Calculated properties

At the PET-MAD-S 1.6 (machine-learned potential) level, the (001) surface plane of C3Ta2Ti [No. 71] (slab thickness = 18.8 Å) shows a surface energy σ of 3.88 J m⁻².
According to DFT (PBEsol), the (110) surface of full-Heusler Co2ZrGa [Fm-3m] (8.5 Å film) has a surface energy σ of 1.96 J m⁻².
At the MACE-MPA-0 (machine-learned potential) level, the (100) surface plane of CCl2N2Sr2 [No. 12] (slab thickness = 9.5 Å) shows a surface energy σ of 0.74 J m⁻².
According to PET-MAD-S 1.6 (machine-learned potential), the (0001) surface plane of rhombohedral Sb [No. 166] (slab thickness = 14.7 Å) has a surface energy σ of 0.18 J m⁻².
According to DFT (PBE), the (110) surface of B2 NiAl [Pm-3m] (10.2 Å film) has a surface energy σ of 1.57 J m⁻².
According to DFT (r2SCAN), the (11-20) surface plane of hexagonal B2Hf (slab thickness = 9.4 Å) has a surface energy σ of 3.80 J m⁻².
At the PET-OMat-S (machine-learned potential) level, the (010) surface plane of GaInS3 [No. 8] (slab thickness = 3.8 Å) shows a surface energy σ of 0.26 J m⁻².
At the DFT (PBE) level, the (110) surface plane of CrNbP2W2 [No. 99] (slab thickness = 6.8 Å) (remark: doubtful) shows a surface energy σ of 1.68 J m⁻².
According to DFT (PBE), the (0001) surface plane of C40 Ge2Ta (slab thickness = 4.5 Å) (remark: doubtful: it includes the strain energy of another functional's geometry) has a surface energy σ of 1.52 J m⁻².
According to DFT (r2SCAN), the (110) surface of rutile TiO2 [P42/mnm] (6.4 Å film) (remark: doubtful: it includes the strain energy of another functional's geometry) has a surface energy σ of 0.52 J m⁻². In experiments on TiO2 (rutile, P42/mnm), the mean surface energy is 2.2 J/m² (surface enthalpy).
According to rigid-ion Morse (force field), the (110) surface plane of MgO (slab thickness = 16.4 Å) has a surface energy σ of 2.02 J m⁻². Experimentally, MgO (Fm-3m) has a mean surface energy of 1.04 J/m² (total surface energy, extrapolated to 0 K, heat of solution).
At the DFT (PBE) level, the (110) surface plane of CoFe2Ni [No. 123] (slab thickness = 4.1 Å) shows a surface energy σ of 2.29 J m⁻².
At the DFT (PBEsol) level, the (100) surface plane of PSnSr [No. 129] (slab thickness = 4.3 Å) shows a surface energy σ of 0.73 J m⁻².
At the rVV10 level, the (100) surface plane of Ge2Hf3 [No. 127] (slab thickness = 3.5 Å) (remark: doubtful: it includes the strain energy of another functional's geometry) shows a surface energy σ of 2.19 J m⁻².
At the DFT (PBE) level, the (100) surface plane of Cd4HgTe5 [No. 44] (slab thickness = 4.7 Å) shows a surface energy σ of 0.15 J m⁻².
At the PET-OMAD-S+D3(BJ) (machine-learned potential) level, the (100) surface plane of P2Pd [No. 15] (slab thickness = 11.8 Å) shows a surface energy σ of 1.41 J m⁻².